Computed values

When In2Ga4AlP7 (Imm2) (-2% uniaxial strain along [100]) is calculated with HISS, the calculated Eg^dir is 2.330 eV. We ran HSE06 on FeCoPt2 (P4/mmm) and found that its density of states within about 0.4 eV of the Fermi energy is 0.321 states/eV per atom, its near-EF spin polarization is -35.32 % and its maximum atom-resolved spin moment is 3.650 Bohr magnetons. When Fr4ZnSb2 (R-3m) is calculated with HISS+SOC, the calculated Eg^dir is 1.163 eV. We ran HISS+SOC on Y2SeO5 (Aem2) and found that its calculated VBM–CBM gap is 5.10 eV. When Au2HgSiSe4 (I-42m) is calculated with BEEF-vdW, the highest Γ-point phonon frequency of the simulation cell is 355.1 1/cm. When Cu2In (Cmcm) (under 8 GPa) is calculated with LDA, the mean atomic volume is 13.3 Å^3/atom. When SrLa2Ag (P4mm) is calculated with SG4, the lowest zone-centre optic mode frequency (negative when imaginary) is 55.03 1/cm. When Ti4AlN2S (P-6m2) is calculated with WC, the formation energy from the elements is -1.65 eV per atom. When ZnAl2HfO6 (R3) is calculated with MACE-MPA-0 (machine-learned potential) (remark: without LO-TO splitting), the highest Γ-point phonon frequency is 684 1/cm. We ran PBEsol on MgSc2Ga (Fm-3m) and found that its bulk resistivity at room temperature is 28.4 μΩ-cm. We ran LDA on LaBiO2Se (P21/m) (under uniaxial strain of +1.5% in the [001] direction) and found that its calculated VBM–CBM gap is 2.08 eV. When NaMgSb (P4/nmm) is calculated with TASK, the calculated VBM–CBM gap is 2.46 eV.